Computed values

* Ba5Nb4O15 [P-3m1], Bi substituting for Nb (6-fold site), 1 in 4: r2SCAN meta-GGA unit-cell edge length a 5.858 angstrom, lattice parameter c 11.91 angstrom, ⟨d⟩ from the doped site to its 6 NNs 2.103 angstrom, relative change in volume per atom 2.384 %
* CoPtNi2Al4 [I4/mmm], In substituting for Al, 1 in 16: GGA-PBEsol unit-cell edge length a 5.914 angstrom, lattice parameter c 5.772 angstrom, ⟨d⟩ from the doped site to its 8 NNs 2.623 angstrom, relative change in volume per atom 1.797 %
* barytocalcite BaCaC2O6, boron on the carbon site (B_C) (site 2 of 2), site fraction 1/8: HSE06 hybrid DFT unit-cell edge length a 6.596 angstrom, b 5.276 angstrom, lattice parameter c 8.112 angstrom, ⟨d⟩ from the doped site to its 3 NNs 1.356 angstrom, relative change in volume per atom 0.534 %
* BaFe2P2O8 [R-3], antimony on the phosphorus site (Sb_P), site fraction 1/8: r2SCAN meta-GGA unit-cell edge length a 4.876 angstrom, lattice parameter c 23.84 angstrom, ⟨d⟩ from the doped site to its 4 NNs 1.882 angstrom, relative change in volume per atom 2.505 %